Simulation summary

With r2SCAN+rVV10//rev-vdW-DF2, we obtain for MoOBr4(ads) → MoOBr3(ads) + Br(ads) on the Mo(321) surface (remark: this method puts whole depositions too far uphill) a ΔE of reaction with adsorbates at infinite separation of -2.63 eV.
With ωB97M-V//ωB97X-D3(BJ), we obtain for the gas-phase dissociation GaCl(NEtMe)⁻ → GaCl + NEtMe⁻ (remark: not checked against measurements) an energy change on dissociation at 0 K of 2.55 eV.